Calculated properties

| Compound | Symmetry | Case | Method | Remark | Substitution energy E_sub [eV] |
|---|---|---|---|---|---|
| Mn2FeMoO6 | R3 | P substituting for O (site 1 of 2), 1 in 24 | r2SCAN meta-GGA | doubtful: the cell isn't fully relaxed | 4.69 |
| MgCu2-type terbium dialuminide | - | Y substituting for Tb, site fraction 1/8 | PET-OMat-S (machine-learned potential) | - | -0.03 |
| Pt3Ag2 | P1 | Mg substituting for Ag (site 3 of 4), site fraction 1/12 | DFT (PBEsol) | - | -2.05 |
| Y4Zn3Sn | R-3m | Zr substituting for Y (next to 1 Sn, 6 Y and 7 Zn), site fraction 1/16 | r2SCAN meta-GGA | - | 0.56 |
| TiCu2Al | Fm-3m | In substituting for Al, site fraction 1/8 | SevenNet-0 (machine-learned potential) | - | 0.58 |
| MgCd2SSe2 | Imm2 | Sb substituting for Se, 1 in 10 | r2SCAN meta-GGA | - | 2.79 |
| AgCuInGaSe4 | I-4 | Pb substituting for Cu, site fraction 1/4 | HSE06 hybrid DFT | doubtful: it includes the strain energy of another functional's geometry | 1.80 |
| LiSrP | P-6m2 | La substituting for Sr, site fraction 1/8 | r2SCAN+rVV10 | - | -0.03 |